Computed values

Crystal & Space group & Functional & Index of refraction (n) & Birefringence & experiment \\
\hline
UNd$_{2}$O$_{6}$ & P$\bar{3}$m1 & r²SCAN, of the electrons alone, at long wavelengths & 2.339 & 0.175 & - \\
Lu2ReO4F5 & C2/c & r²SCAN, of the electrons alone, at long wavelengths & 1.581 & 0.062 & - \\
TiO2 & P2/m & r²SCAN, of the electrons alone, at long wavelengths & 2.522 & 0.300 & TiO2 (phase not stated): refractive index 2.71; TiO2 (rutile, P42/mnm): size of the birefringence 0.29 (at 589 nm) \\
SrPb3O6 & R3 & r²SCAN, of the electrons alone, at long wavelengths & 2.618 & 0.161 & - \\
chalcopyrite CuGaS2 & I-42d & r²SCAN, of the electrons alone, at long wavelengths & 2.725 & 0.008 & refractive index 2.67 (chalcopyrite), size of the birefringence 0.0057 (ne < no) \\
RuYLiH$_{6}$ & F$\bar{4}$3m & r²SCAN, of the electrons alone, at long wavelengths & 2.261 & 0.000 & - \\
CaPa2N4 & P2/m & r²SCAN, of the electrons alone, at long wavelengths & 2.521 & 0.648 & - \\
NaICl$_{4}$ (sodium tetrachloroiodate) & P4/mcc & r²SCAN, of the electrons alone, at long wavelengths & 1.928 & 0.605 & - \\
Ca$_{2}$Nb$_{2}$O$_{7}$ (calcium pyroniobate) & Cc & r²SCAN, of the electrons alone, at long wavelengths & 2.218 & 0.007 & Ca2Nb2O7 (phase not stated): refractive index 1.97 (single crystal, least principal value) \\
K$_{3}$SbS$_{4}$ (potassium thioantimonate) & R3c & r²SCAN, of the electrons alone, at long wavelengths & 1.902 & 0.018 & - \\
hexagonal lithium antimonide & - & r²SCAN, of the electrons alone, at long wavelengths & 2.676 & 0.053 & - \\
ordered Zr$_{0.5}$Ti$_{0.5}$O$_{2}$ & Pc & r²SCAN, of the electrons alone, at long wavelengths & 2.358 & 0.137 & Zr0.5Ti0.5O2 (Pbcn): refractive index 2.2 (film, at 500 nm) \\
NbDySr$_{2}$O$_{6}$ & P2$_{1}$/c & r²SCAN, of the electrons alone, at long wavelengths & 2.063 & 0.010 & - \\
Y2Be3Si9O24 & P6/m & r²SCAN, of the electrons alone, at long wavelengths & 1.565 & 0.027 & - \\
K$_{3}$Bi$_{2}$P$_{3}$O$_{12}$ & C2/c & r²SCAN, of the electrons alone, at long wavelengths & 1.796 & 0.049 & - \\
CaLiBr$_{3}$ & Imm2 & r²SCAN, of the electrons alone & 1.735 & 0.028 & - \\